Simulation summary

Calculations on Pt5Se3S [P1] with HSE06 (remark: doubtful: it includes the strain energy of another functional's geometry) yield an energy of mixing ΔE_mix (reference states: Pt5Se4 and Pt5S4, both in space group P21/c) of 5.028 meV/atom.

With GFN1-xTB (tight binding), we obtain for Pt10SeS7 [P1] (remark: doubtful: it includes the strain energy of another functional's geometry) an energy of mixing ΔE_mix (reference states: Pt5Se4 and Pt5S4, both in space group P21/c) of -0.221 meV/atom.